DFT results

Within ωB97M-V with measured sublimation enthalpies, the reaction Mo(PhEt)2(g) + 8 N2H4(g) → Mo(s) + 16 HCN(g) + 18 H2(g) (PhEt: ethylbenzene) (remark: this method missed its lab check) is found to have a 298 K reaction enthalpy of 13.67 eV.
the reaction of Ir(CH2CHCH2)3 vapor with 9 equiv of HCOOH gas yielding solid iridium, 18 equiv of CO gas and 33/2 equiv of H2 gas was studied in ωB97M(2) with measured sublimation enthalpies (remark: the same calculation in ωB97M-V missed its lab check), where its 298 K reaction enthalpy equals 13.16 eV.
the reaction Ru(acac)2(CO)2(g) + 2 O3(g) → Ru(s) + 12 CO(g) + 7 H2(g) (acac: acetylacetonate) was studied in ωB97M(2) with measured sublimation enthalpies (remark: the same calculation in ωB97M-V missed its lab check), where its 298 K reaction enthalpy equals -5.38 eV.
the reaction Rh(hfac)(CO)2(g) + 1/2 H2(g) + 2 O2(g) → Rh(s) + CF3CHO(g) + CF2O(g) + 2 CO2(g) + 2 CO(g) + HF(g) (hfac: hexafluoroacetylacetonate) was studied in CCSD(T) with measured sublimation enthalpies, where its 298 K reaction enthalpy equals -8.27 eV.
the reaction NbBr5(g) + 13/8 Si2H6(g) → NbSi2(s) + 5/4 SiBr4(g) + 39/8 H2(g) was studied in CCSD(T) with measured sublimation enthalpies and rev-vdW-DF2's formation energy of the solid, where its 298 K reaction enthalpy equals -3.48 eV.